Simulation summary

Crystal & Space group & System & Functional & Remark & Result \\
\hline
In6NP2As3 & #156 & +2% biaxial strain in the (0001) plane & PET-OMAD-S (machine-learned potential) & - & strain energy 7.436 meV per atom; average in-plane stress (σxx + σyy)/2 (tensile > 0) 2.321 GPa \\
GeSi2 & #164 & -1.5% biaxial strain in the (0001) plane & PET-OMat-S (machine-learned potential) & - & strain energy 5.787 meV per atom; average in-plane stress (σxx + σyy)/2 (tensile > 0) -2.959 GPa \\
Ga3NAs2 & #119 & +0.5% biaxial strain in the (001) plane & PBEsol & - & strain energy 0.400 meV per atom; average in-plane stress (σxx + σyy)/2 (tensile > 0) 0.715 GPa \\
KAuSe2 & #127 & -3% biaxial strain in the (100) plane & optB88-vdW & - & strain energy 10.05 meV per atom; average in-plane stress (σxx + σyy)/2 (tensile > 0) -2.016 GPa \\
ordered In0.25Al0.25Ga0.5Te0.25Se0.75 & #8 & +1.6% biaxial strain in the (100) plane & rVV10 & - & strain energy 3.489 meV per atom; average in-plane stress (σxx + σyy)/2 (tensile > 0) 1.190 GPa \\
CdHg3Te4 & I-42m & +2.25% shear strain between [001] and [110] & PBEsol & - & strain energy 1.081 meV per atom; shear stress τ 0.456 GPa \\
Si6GeCSn4 & #5 & -1.2% biaxial strain in the (001) plane & HISS & - & strain energy 3.282 meV per atom; average in-plane stress (σxx + σyy)/2 (tensile > 0) -1.985 GPa \\
SiTe & #36 & -2% biaxial strain in the (010) plane & PET-OMAD-S+D3(BJ) (machine-learned potential) & doubtful: it relaxed to a cell whose proportions differ from the given one's by over 8% & strain energy 4.640 meV per atom; average in-plane stress (σxx + σyy)/2 (tensile > 0) -1.441 GPa \\
ordered PbS0.25Se0.5Te0.25 & #123 & +1% biaxial strain in the (001) plane, other dimensions held & PET-MAD-S 1.6 (machine-learned potential) & - & strain energy 2.234 meV per atom; average in-plane stress (σxx + σyy)/2 (tensile > 0) 1.147 GPa \\
LiIrTe2 & #164 & +2.25% shear strain between [11-20] and [1-100] & LDA & - & strain energy 1.650 meV per atom; shear stress τ 1.111 GPa \\
Al4NAs3 & #38 & +1% biaxial strain in the (001) plane & SevenNet-l3i5 (machine-learned potential) & - & strain energy 0.868 meV per atom; average in-plane stress (σxx + σyy)/2 (tensile > 0) 0.706 GPa \\
ZrTi2Se6 & #148 & +3% biaxial strain in the (0001) plane & r²SCAN+D3(BJ) & - & strain energy 16.87 meV per atom; average in-plane stress (σxx + σyy)/2 (tensile > 0) 3.814 GPa \\